## indium gallium selenide (InGaSe2) [Imma]
hybrid DFT (HSE06) results
DOS within ~0.4 eV of E_F: 0.298 states/eV per atom

## Bi2Ge3S6 [R3m], at a pressure of 0.5 GPa
v2-sregTM results
DOS within ~0.4 eV of E_F: 0.203 states/eV per atom